Computed values

[DFT (r2SCAN)] silver hexafluorogermanate (Ag2GeF6) (P2_1/c, no. 14): electrons per atom (filled shells, F 2p) = 5.6, band centre from the valence band top (filled shells, F 2p) = -4.03 eV
[r²SCAN+U] CuMgMn3O8 (C2/m, no. 12): electrons per atom (filled shells, Cu 3d) = 9.2, band centre from the valence band top (filled shells, Cu 3d) = -3.89 eV, electrons per atom (filled shells, Mn 3d) = 4.8, band centre from the valence band top (filled shells, Mn 3d) = -4.70 eV, electrons per atom (filled shells, O 2p) = 5.0, band centre from the valence band top (filled shells, O 2p) = -3.67 eV
[DFT (r2SCAN)] CaLa4Ga5 (P4/mmm): electrons per atom (filled shells, Ga 4p) = 2.0, band centre from the Fermi level (filled shells, Ga 4p) = -1.46 eV
[DFT (r2SCAN)] Hf2NiAu3 (P4mm, no. 99): electrons per atom (filled shells, Hf 5d) = 3.1, band centre from the Fermi level (filled shells, Hf 5d) = -3.24 eV, electrons per atom (filled shells, Ni 3d) = 8.9, band centre from the Fermi level (filled shells, Ni 3d) = -1.78 eV, electrons per atom (filled shells, Au 5d) = 9.5, band centre from the Fermi level (filled shells, Au 5d) = -5.64 eV
[DFT (r2SCAN)] Ba6Zn2In (Immm, no. 71): electrons per atom (filled shells, In 5p) = 3.5, band centre from the Fermi level (filled shells, In 5p) = -0.75 eV
[r²SCAN+rVV10] K2TiPo3 (C2/c): electrons per atom (filled shells, K 3p) = 6.0, band centre from the valence band top (filled shells, K 3p) = -14.54 eV, electrons per atom (filled shells, Ti 3d) = 2.7, band centre from the valence band top (filled shells, Ti 3d) = -1.91 eV, electrons per atom (filled shells, Po 6p) = 4.7, band centre from the valence band top (filled shells, Po 6p) = -1.97 eV
[DFT (r2SCAN)] La8RuRhIr2 (P2/m, no. 10): electrons per atom (filled shells, La 5d) = 2.0, band centre from the Fermi level (filled shells, La 5d) = -2.01 eV, electrons per atom (filled shells, La 4f) = 0.2, band centre from the Fermi level (filled shells, La 4f) = -2.20 eV, electrons per atom (filled shells, Ru 4d) = 7.4, band centre from the Fermi level (filled shells, Ru 4d) = -2.09 eV
[r²SCAN+U] CoCrTeO6 (P-31c): electrons per atom (filled shells, Te 5p) = 1.2, band centre from the Fermi level (filled shells, Te 5p) = -6.20 eV, electrons per atom (filled shells, O 2p) = 5.0, band centre from the Fermi level (filled shells, O 2p) = -3.43 eV
[r²SCAN+U] Sr2YUO6 (P2_1/c, no. 14): electrons per atom (filled shells, O 2p) = 4.9, band centre from the valence band top (filled shells, O 2p) = -2.84 eV
[DFT (r2SCAN)] CoSnAs (Pmn2_1, no. 31): electrons per atom (filled shells, Co 3d) = 7.9, band centre from the Fermi level (filled shells, Co 3d) = -1.77 eV, electrons per atom (filled shells, Sn 5s) = 1.5, band centre from the Fermi level (filled shells, Sn 5s) = -6.88 eV, electrons per atom (filled shells, Sn 5p) = 2.5, band centre from the Fermi level (filled shells, Sn 5p) = -3.24 eV
[DFT (r2SCAN)] Sr11Ir4O24 (I4_1/a, no. 88): electrons per atom (filled shells, Ir 5d) = 5.9, band centre from the Fermi level (filled shells, Ir 5d) = -5.39 eV, electrons per atom (filled shells, O 2p) = 5.0, band centre from the Fermi level (filled shells, O 2p) = -2.54 eV
[DFT (r2SCAN)] YIrGe (P-62m, no. 189): electrons per atom (filled shells, Y 4d) = 2.2, band centre from the Fermi level (filled shells, Y 4d) = -2.71 eV, electrons per atom (filled shells, Ir 5d) = 8.0, band centre from the Fermi level (filled shells, Ir 5d) = -2.70 eV, electrons per atom (filled shells, Ge 4s) = 1.3, band centre from the Fermi level (filled shells, Ge 4s) = -9.18 eV
[DFT (r2SCAN)] Pt5SnGe (P4/mmm): electrons per atom (filled shells, Ge 4s) = 1.4, band centre from the Fermi level (filled shells, Ge 4s) = -10.37 eV, electrons per atom (filled shells, Ge 4p) = 2.9, band centre from the Fermi level (filled shells, Ge 4p) = -4.91 eV
[DFT (r2SCAN)] Sr2Pd4PtGe3 (P-4m2): electrons per atom (filled shells, Ge 4p) = 3.0, band centre from the Fermi level (filled shells, Ge 4p) = -3.17 eV
[r²SCAN+rVV10] C8H6Cl3NO (Pc): electrons per atom (filled shells, C 2p) = 2.6, band centre from the valence band top (filled shells, C 2p) = -5.38 eV, electrons per atom (filled shells, H 1s) = 0.6, band centre from the valence band top (filled shells, H 1s) = -5.96 eV, electrons per atom (filled shells, O 2p) = 4.7, band centre from the valence band top (filled shells, O 2p) = -3.38 eV
[DFT (r2SCAN)] Ba2Sr3Ge3Si4 (P-62m, no. 189): electrons per atom (filled shells, Si 3p) = 3.3, band centre from the Fermi level (filled shells, Si 3p) = -3.10 eV
[DFT (r2SCAN)] filled skutterudite LaOs4Sb12: electrons per atom (filled shells, Sb 5s) = 1.6, band centre from the Fermi level (filled shells, Sb 5s) = -9.06 eV, electrons per atom (filled shells, Sb 5p) = 3.2, band centre from the Fermi level (filled shells, Sb 5p) = -2.84 eV
[r²SCAN+U+rVV10] K2AgFeCl6 (P2_1/c, no. 14): electrons per atom (filled shells, Cl 3p) = 5.6, band centre from the valence band top (filled shells, Cl 3p) = -2.54 eV
[DFT (r2SCAN)] Ca2CePaP4 (P2/m, no. 10): electrons per atom (filled shells, P 3p) = 4.1, band centre from the Fermi level (filled shells, P 3p) = -2.36 eV
[DFT (r2SCAN)] La3Pt7Au2 (R-3m): electrons per atom (filled shells, Au 5d) = 9.6, band centre from the Fermi level (filled shells, Au 5d) = -4.85 eV
[DFT (r2SCAN)] Fe8Co (I4/mmm, no. 139): electrons per atom (filled shells, Fe 3d) = 6.8, band centre from the Fermi level (filled shells, Fe 3d) = -2.38 eV, electrons per atom (filled shells, Co 3d) = 7.8, band centre from the Fermi level (filled shells, Co 3d) = -2.49 eV
[r²SCAN+rVV10] C13H20O3 (P-1, no. 2): electrons per atom (filled shells, C 2p) = 2.8, band centre from the valence band top (filled shells, C 2p) = -4.67 eV, electrons per atom (filled shells, H 1s) = 0.7, band centre from the valence band top (filled shells, H 1s) = -4.76 eV, electrons per atom (filled shells, O 2p) = 4.6, band centre from the valence band top (filled shells, O 2p) = -3.53 eV
[r²SCAN+rVV10] Rb2MgHf2Se6 (C2/m, no. 12): electrons per atom (filled shells, Rb 4p) = 6.0, band centre from the valence band top (filled shells, Rb 4p) = -11.01 eV, electrons per atom (filled shells, Hf 5d) = 2.6, electrons per atom (filled shells, Se 4p) = 4.9, band centre from the valence band top (filled shells, Se 4p) = -2.16 eV
[r²SCAN+rVV10] C2H4BrN3 (P21/c): electrons per atom (filled shells, C 2p) = 2.4, band centre from the valence band top (filled shells, C 2p) = -6.02 eV, electrons per atom (filled shells, H 1s) = 0.5, band centre from the valence band top (filled shells, H 1s) = -7.54 eV, electrons per atom (filled shells, N 2p) = 3.3, band centre from the valence band top (filled shells, N 2p) = -5.75 eV
[DFT (r2SCAN)] ordered LiTiNiGa0.5Al0.5 (P-4m2, no. 115): electrons per atom (filled shells, Ga 4p) = 3.0, band centre from the valence band top (filled shells, Ga 4p) = -2.22 eV, electrons per atom (filled shells, Al 3p) = 2.9, band centre from the valence band top (filled shells, Al 3p) = -2.13 eV
[DFT (r2SCAN)] Ba5In2Sn (I4/mcm, no. 140): electrons per atom (filled shells, Sn 5s) = 1.8, band centre from the Fermi level (filled shells, Sn 5s) = -6.32 eV, electrons per atom (filled shells, Sn 5p) = 4.3, band centre from the Fermi level (filled shells, Sn 5p) = -0.94 eV
[DFT (r2SCAN)] Y6InP2Se3 (C2/m): electrons per atom (filled shells, Y 4d) = 2.0, electrons per atom (filled shells, In 5s) = 1.2, band centre from the Fermi level (filled shells, In 5s) = -5.58 eV, electrons per atom (filled shells, In 5p) = 2.5, band centre from the Fermi level (filled shells, In 5p) = -1.23 eV, electrons per atom (filled shells, P 3p) = 4.0
[DFT (r2SCAN)] La4Ru2Zn (R-3m): electrons per atom (filled shells, Zn 3d) = 9.9, band centre from the Fermi level (filled shells, Zn 3d) = -7.47 eV
[DFT (r2SCAN)] Ti3MnCo4 (R-3m, no. 166): electrons per atom (filled shells, Ti 3d) = 3.0, band centre from the Fermi level (filled shells, Ti 3d) = -2.40 eV, electrons per atom (filled shells, Mn 3d) = 5.6, band centre from the Fermi level (filled shells, Mn 3d) = -2.73 eV, electrons per atom (filled shells, Co 3d) = 7.8, band centre from the Fermi level (filled shells, Co 3d) = -2.48 eV
[DFT (r2SCAN)] InNb(PO4)2(SO4) (Cc): electrons per atom (filled shells, In 5s) = 0.5, band centre from the valence band top (filled shells, In 5s) = -7.00 eV, electrons per atom (filled shells, In 5p) = 0.8, band centre from the valence band top (filled shells, In 5p) = -5.19 eV, electrons per atom (filled shells, Nb 4d) = 2.5, band centre from the valence band top (filled shells, Nb 4d) = -4.82 eV
[DFT (r2SCAN)] LaAg10Zn2 (Fmmm, no. 69): electrons per atom (filled shells, La 5d) = 2.3, band centre from the Fermi level (filled shells, La 5d) = -2.44 eV, electrons per atom (filled shells, La 4f) = 0.2, band centre from the Fermi level (filled shells, La 4f) = -2.10 eV, electrons per atom (filled shells, Ag 4d) = 9.9, band centre from the Fermi level (filled shells, Ag 4d) = -4.95 eV
[r²SCAN+rVV10] C22H24N2O18 (P-1, no. 2): electrons per atom (filled shells, N 2p) = 3.9, band centre from the valence band top (filled shells, N 2p) = -6.57 eV